DFT results

Formula; Symmetry; Case; Method; Remark; Result
MgZn2F6; P-31m; -; LDA; -; hole mass (harmonic mean over directions) 1.908 m_e
Mg3Cd2HgTe6; Cm; -1.5% uniaxial strain along [100]; PBEsol; -; "hole mass (harmonic mean over directions) 0.250 m_e; energy relative to the unstrained cell 0.863 meV/atom; uniaxial stress, positive in tension -0.519 GPa"
wurtzite AlAs; P63mc; -1% uniaxial strain along [0001]; PBEsol; -; "hole mass (harmonic mean over directions) 0.263 m_e; energy relative to the unstrained cell 0.974 meV/atom; uniaxial stress, positive in tension -1.324 GPa"
InPS3Se; P1; -; PBEsol; -; "hole mass (harmonic mean over directions) 0.716 m_e; shear modulus (Hill average) 12.04 GPa; Young's modulus (Hill average) 30.23 GPa; Poisson's ratio (Hill average) 0.256; longitudinal speed of sound in a polycrystal 3.196 km/s"
cubic BaO3Zr; -; -1% (110) biaxial strain; TM; doubtful; hole mass (harmonic mean over directions) 1.242 m_e
C2N2O6S2; C2/c; -; HSE06+D3(BJ); doubtful; hole mass (harmonic mean over directions) 7.538 m_e
AlBNP; C2/m; on the lattice of GaBNP; r2SCAN; -; hole mass (harmonic mean over directions) 0.562 m_e
Cl4Si; I-43m; at 0.5 GPa; r2SCAN+D3(BJ); -; hole mass (harmonic mean over directions) 1.873 m_e